Calculated properties

NiAlP, (110) film, about 12 Å thick (on the ordered crystal's own axes) by PBEsol+DMFT -> maximum long-time d-shell magnetic moment in the paramagnetic phase 0.028 Bohr magnetons, largest instantaneous d-shell magnetic moment 0.955 Bohr magnetons, quasiparticle mass renormalization 1.085
BaLa2RuO6 in #148, Ba_La[0], supercell of 40 atoms by r2SCAN+rVV10 -> net spin magnetisation per cell 9 Bohr magnetons, largest on-site spin moment 1.793 Bohr magnetons
TaCrP in #189 by optB88-vdW -> V/N 13 Å^3/atom
K4In4AsP3 in #1 by BEEF-vdW -> average electron effective mass 0.21 m0